Calculated properties

regular aluminum–oxygen bond near the interface of Al2O3 on As-terminated In0.5Ga0.5As(001), 1.0 Å into the amorphous Al2O3 from interface 1, the upper As-terminated (001) face of In0.5Ga0.5As against Al2O3, total charge 0, reaction: Al-O + NH3 → Al-NH2 + H-O by r²SCAN+rVV10 (remark: one path at one site in one model; the bonds that change differ from those named; an end point may not be fully relaxed; not checked against measurements) => energy of the initial state relative to the neutral site alone and NH3 in the gas -0.82 eV, energy of the transition state relative to the neutral site alone and NH3 in the gas 2.01 eV